{"compound": "AgBO2", "space_group": "I-42d", "method": "PBEsol", "ΔE_f [eV atom⁻¹]": -1.44}
{"compound": "FrTl₃I₄", "space_group": "Cmmm, no. 65", "system": "point defect Pb_{Tl} (site 1 of 2), 1/12 substitution", "method": "vdW-DF2", "remark": "doubtful: it includes the strain energy of another functional's geometry", "substitutional energy [eV]": 1.57}
{"compound": "B₅P₂AsBi₂", "space_group": "P1, no. 1", "method": "LDA", "hole effective mass (harmonic mean over directions) [mₑ]": 0.362}
{"compound": "(110)-oriented AmP surface", "space_group": "Fm-3m, no. 225", "system": "10.0 Å thick film", "method": "PBEsol", "average nearest-neighbor distance ⟨d_NN⟩ [Å]": 2.752, "film thickness (nucleus to nucleus) [Å]": 7.851, "shortest interatomic distance [Å]": 2.722}
{"compound": "Pt2PdTe3Se3", "space_group": "P31m", "method": "r2SCAN", "average DOS within approximately ±0.4 eV of the Fermi level [states/eV per atom]": 0.316}
{"compound": "MgYAl₄", "system": "(100) film, t_film ≈ 9 Å, surface ∥ parent {11-20}_hex", "method": "PBEsol", "E_vac − E_F [eV]": 4.08}
{"compound": "(110)-oriented ScHfN₂ surface", "space_group": "P4/mmm, no. 123", "system": "4.5 Å thick film", "method": "r2SCAN", "surface energy [J/m2]": 1.66}
{"compound": "Ba₃W₂O₉", "space_group": "R-3c, no. 167", "system": "point defect Re_{W}, 1/4 substitution", "method": "r2SCAN", "remark": "doubtful: differences from other cells or methods may come from unequal k-meshes, smearings or other settings", "largest single-site spin moment (m_max) [μB]": 0.421}
{"compound": "(0001)-oriented TaNi₃ surface", "space_group": "R-3m, no. 166", "system": "12.8 Å thick film", "method": "SCAN+rVV10", "E_vac − E_F [eV]": 5.16}
{"compound": "HfTi2N2", "space_group": "Immm", "system": "(010) surface, 6.1 Å film", "method": "HSE06", "E_vac − E_F [eV]": 2.89}
{"compound": "BaUO4", "space_group": "Pbcm", "system": "Sr substituting for Ba, 1 in 4", "method": "r2SCAN", "calculated max. energy gap near E_F [eV]": 2.362, "calculated ε(lowest unoccupied) − ε(highest occupied) [eV]": 2.362}
{"compound": "Ca5PdAg4", "space_group": "P4/mmm", "system": "(110) surface, 10.2 Å film", "method": "HSE06", "E_vac − E_F [eV]": 2.76}
{"compound": "(101)-oriented Ir₃Ge surface", "space_group": "I4/mcm, no. 140", "system": "6.6 Å thick film", "method": "PBEsol", "average DOS within approximately ±0.2 eV of the Fermi level [states/eV per atom]": 0.932}
{"compound": "(010)-oriented Sn₅Se₅S surface", "space_group": "C2/m, no. 12", "system": "8.7 Å thick film", "method": "r2SCAN", "surface energy [J/m2]": 0.24}
{"compound": "La3BiO", "space_group": "R-3m", "system": "Ge substituting for Bi, 1 in 7", "method": "optPBE-vdW", "average DOS within approximately ±0.4 eV of the Fermi level [states/eV per atom]": 1.087}
{"compound": "BaRh2F12", "space_group": "P-1", "method": "r2SCAN+D3(BJ)", "lattice constant a [Å]": 4.872, "cell length b [Å]": 4.934, "cell parameter along the c axis [Å]": 8.817}
{"compound": "Pt₂AuSn₄", "space_group": "R-3m, no. 166", "system": "point defect Al_{Sn} (6-fold site), 1/16 substitution", "method": "r2SCAN", "lattice constant a [Å]": 4.369, "cell parameter along the c axis [Å]": 27.65, "average bond length at the dopant site (6 nearest neighbors) [Å]": 2.778, "change in average atomic volume [%]": -1.290}
{"compound": "BeH₂", "space_group": "I-42d, no. 122", "system": "neutral point defect V_{Be}, supercell of 48 atoms, under beryllium-rich conditions", "method": "rev-vdW-DF2", "remark": "doubtful: it includes the strain energy of another functional's geometry", "energy of formation [eV]": 2.47}
{"compound": "Ta₃Nb₄CN₆", "space_group": "I4mm, no. 107", "method": "r2SCAN", "lattice constant a [Å]": 3.097, "cell parameter along the c axis [Å]": 31.52}
{"compound": "BaSr3Cu2", "space_group": "C2/m", "system": "Au substituting for Cu (site 2 of 2), 1 in 12", "method": "r2SCAN", "lattice constant a [Å]": 19.28, "cell length b [Å]": 4.414, "cell parameter along the c axis [Å]": 14.02, "average bond length at the dopant site (2 nearest neighbors) [Å]": 2.674, "change in average atomic volume [%]": -0.086}
{"compound": "LuAlO₃", "space_group": "Imma, no. 74", "system": "point defect Ge_{Al}, 1/8 substitution", "method": "r2SCAN+D3(BJ)-ATM", "substitutional energy [eV]": 7.55}
{"compound": "HfSb2", "space_group": "I4/mcm", "system": "(101) surface, 9.0 Å film", "method": "optB88-vdW", "remark": "doubtful: it includes the strain energy of another functional's geometry", "surface energy [J/m2]": 0.82}
{"compound": "AgCu₇", "system": "(100) film, around 7 Å in thickness", "method": "HSE06", "E_vac − E_F [eV]": 4.26}
{"compound": "Bi₂Sb₂Se₃Te₃", "space_group": "P2/m, no. 10", "method": "HSE06+D3", "lattice constant a [Å]": 7.231, "cell length b [Å]": 4.186, "cell parameter along the c axis [Å]": 10.39, "volumetric mass density [g/cm3]": 6.933, "average nearest-neighbor distance ⟨d_NN⟩ [Å]": 2.900, "β angle of the conventional unit cell [deg]": 102.6}
{"compound": "HgGeTe", "space_group": "P3m1, no. 156", "system": "neutral point defect V_{Ge}, 27-atom host supercell, chemical potentials taken from the elemental phases", "method": "HSE06", "remark": "doubtful: it includes the strain energy of another functional's geometry", "energy of formation [eV]": 0.41}
{"compound": "TiMo₆Al", "space_group": "C2/m, no. 12", "system": "neutral point defect Oᵢ, 24-atom host supercell, chemical potentials taken from the elemental phases", "method": "HSE06", "remark": "doubtful: it includes the strain energy of another functional's geometry", "energy of formation [eV]": -1.71}
{"compound": "Al2SbBi", "system": "(110) film, about 9 Å thick, with As for the outermost Bi", "method": "HLE17", "conduction band minimum below the vacuum level [eV]": 4.67}
{"compound": "Pd₂Cu₁₃", "space_group": "P-1, no. 2", "method": "PBEsol", "average DOS within approximately ±0.4 eV of the Fermi level [states/eV per atom]": 0.319}
{"compound": "lithium niobate-type MgTiO₃", "system": "point defect P_{Mg}, 1/8 substitution", "method": "HSE06", "remark": "doubtful", "calculated max. energy gap near E_F [eV]": 2.319, "experiment": "undoped MgTiO3 (R-3): band gap 3.7 eV (298 K)"}
{"compound": "ZrRhAs", "space_group": "P-62m", "system": "(10-10) surface, 17.2 Å film", "method": "HSEsol", "remark": "doubtful: the cell's symmetry or starting geometry may have kept it from a lower structure", "average DOS within approximately ±0.2 eV of the Fermi level [states/eV per atom]": 0.353}
{"compound": "In3Ga2As2Sb3", "space_group": "R3m", "system": "Ge substituting for As (next to 4 In), 1 in 8", "method": "SevenNet-0+D3(BJ) (machine-learned potential)", "substitutional energy [eV]": 0.63}
{"compound": "(11-20)-oriented Ni₂CuIn₂ surface", "space_group": "P3m1, no. 156", "system": "8.4 Å thick film", "method": "PBEsol", "calculated E_gap [eV]": 0.00}